DFT results

TiRu2Pt2Al3 (P4mm), Ni substituting for Ru (next to 4 Al, 1 Pt, 5 Ru and 4 Ti), 1 in 8 by HSEsol => DOS within ~0.4 eV of EF 0.209 states/eV per atom
ordered Sr₀.₂₅Ca₀.₇₅PdP (Pmm2) by DFT (r2SCAN) => DOS within ~0.4 eV of EF 0.399 states/eV per atom, ν_VRH 0.319, longitudinal wave speed cL in a polycrystal 5.067 km s⁻¹, transverse sound velocity vt of the polycrystalline aggregate 2.611 km s⁻¹, Debye temperature derived from elastic moduli 318.4 K
Ag₂SnSbTe₄ (P2/m), Sn_Sb⁰, 32-atom cell by DFT (r2SCAN) => DOS within ~0.4 eV of EF 0.292 states/eV per atom
hexagonal Nb₅Si₃, Sb_Nb (8-fold site), 1 in 20 by LDA (VWN) => DOS within ~0.4 eV of EF 0.722 states/eV per atom
Mg₂Au₉Zn (P4/mmm) by DFT-PBEsol (remark: doubtful) => DOS within ~0.4 eV of EF 0.296 states/eV per atom
SrIn₅ (F4̄3m), Inᵢ⁰, 24-atom cell by hybrid DFT (HSE06) => DOS within ~0.4 eV of EF 0.415 states/eV per atom
Ag2CuAl2 (Imm2), neutral Ag-on-Al antisite (next to 2 Ag, 6 Al and 4 Cu), 35-atom cell by hybrid DFT (HSE06) => DOS within ~0.4 eV of EF 0.244 states/eV per atom
Sr2PdCu3Sn4 (P-4m2), neutral Cu vacancy (4-fold site), 30-atom cell by DFT-PBEsol => DOS within ~0.4 eV of EF 0.464 states/eV per atom
Al₈C₃N₄ (R3̄m) by HISS => DOS within ~0.4 eV of EF 0.066 states/eV per atom
CrRh₂Sn (P4/mmm), Ru_Rh, 1 in 16 by N12 => DOS within ~0.4 eV of EF 0.783 states/eV per atom, near-EF spin polarization 54.00 %, total magnetization of the cell 27.24 Bohr magnetons, highest spin moment of any atom 2.991 Bohr magnetons
Yb₂Pd₂In (P4/mbm), Mg_In, 1 in 6 by r2SCAN+SOC (remark: doubtful: the average over energy may be far from the value at the Fermi level itself, and can even change the other way) => DOS within ~0.4 eV of EF 4.048 states/eV per atom
Y₂IrAuC (P4/mmm), Ni_Au, 12.5% Ni by rev-vdW-DF2 => DOS within ~0.4 eV of EF 0.396 states/eV per atom
Sc₂PtPd (Fm3̄m) by HSEsol => DOS within ~0.4 eV of EF 0.478 states/eV per atom
Nb₃MoN₄ (P6̄m2), C_N (next to 6 Nb), 25% C by TPSS => DOS within ~0.4 eV of EF 0.343 states/eV per atom
TiPt₄Se₅Te₅ (P3m1), Vac_Te⁰ (site 3 of 5), 45-atom cell by vdW-DF-C09 => DOS within ~0.4 eV of EF 0.429 states/eV per atom, highest spin moment of any atom 0.011 Bohr magnetons
Nb₂Mo₂Co₃ (P3m1) by SOGGA (remark: doubtful) => DOS within ~0.4 eV of EF 1.014 states/eV per atom, mixing energy relative to Mo₄Co₃ and Nb₄Co₃ in the P6/mmm structure -19.58 meV per atom
Ba3FeSn2O9 (P-3m1) by r2SCAN+rVV10 => DOS within ~0.4 eV of EF 0.103 states/eV per atom, near-EF spin polarization 90.50 %, highest spin moment of any atom 3.461 Bohr magnetons
CaIr₂SiGe (I4mm), Vac_Ir⁰, 25-atom cell by vdW-DF-cx => DOS within ~0.4 eV of EF 0.340 states/eV per atom
SrPdAu₄ (P6̄m2), Ba_Sr, 1 in 6 by DFT (r2SCAN) => DOS within ~0.4 eV of EF 0.258 states/eV per atom
AlB2-type MgB₂, Ni_Mg, 1 in 8 by hybrid DFT (HSE06) => DOS within ~0.4 eV of EF 0.174 states/eV per atom
Ti₅VN₃ (Cmmm), Cr_V, 1 in 4 by DFT (r2SCAN) (remark: doubtful: the cells may be in different spin or electronic states, so their differences needn't come from the stated change) => DOS within ~0.4 eV of EF 0.495 states/eV per atom, total magnetization of the cell 2.849 Bohr magnetons
Sc12ZnIn3 (P4/mmm) by r2SCAN+rVV10 => DOS within ~0.4 eV of EF 1.369 states/eV per atom
Y4SiGeS2 (I-4m2), P substituting for Ge, 1 in 4 by SOGGA => DOS within ~0.4 eV of EF 0.215 states/eV per atom
MgNb₂Ir₃ (P4/mmm) by DFT-PBEsol => DOS within ~0.4 eV of EF 0.739 states/eV per atom
MgZr₃ (Fmmm) by LAK => DOS within ~0.4 eV of EF 0.924 states/eV per atom
GeSiC₃ (Cm), B_C (site 6 of 6), 1 in 18 by hybrid DFT (HSE06) => DOS within ~0.4 eV of EF 0.057 states/eV per atom
Sr₂Ag₄ZnSn₃ (P4̄m2) by DFT (r2SCAN) => DOS within ~0.4 eV of EF 0.427 states/eV per atom
Ti3IrPdIn3 (P-6), Mo substituting for Ti, 1 in 9 by DFT-PBEsol => DOS within ~0.4 eV of EF 0.688 states/eV per atom
FeGe2 (I4/mcm) by DFT-PBEsol => DOS within ~0.4 eV of EF 0.550 states/eV per atom, near-EF spin polarization -30.44 %, highest spin moment of any atom 1.194 Bohr magnetons; vs observed: ordered moment = 1 μB (for Fe, 4.2 K, approximate)
beta-ZrSi (Cmcm) by r2SCAN+SOC => DOS within ~0.4 eV of EF 0.317 states/eV per atom
La₂PdAgGe₂ (P6̄m2) by hybrid DFT (HSE06) => DOS within ~0.4 eV of EF 0.406 states/eV per atom
Ti₂GaC (R3̄m), Ti_Ga⁰, 28-atom cell by DFT-PBEsol => DOS within ~0.4 eV of EF 0.569 states/eV per atom